Task: estimate the hybrid DFT (HSE06) result for PtSbAs(010) (P21/c, no. 14) (9.4 Å thick film).
Answer: work function 5.0 eV

Task: estimate the hybrid DFT (HSE06) result for Al2Cs2P2S(110) (C2/m, no. 12) (11.2 Å thick film).
Answer: average nearest-neighbour interatomic distance 2.612 Å, slab thickness between the outermost nuclei 11.14 Å and minimum distance between any two atoms 2.229 Å

Q: What does SevenNet-l3i5 (machine-learned potential) give for TlKCl2 (R3m, no. 160)?
A: The minimum optical phonon frequency ω_min at the Γ point (imaginary modes negative) is 39.95 1/cm.

Q: What does MACE-MPA-0 (machine-learned potential) give for Al3AgFe2 (P4/mmm, no. 123)?
A: The incompressibility is 133 GPa.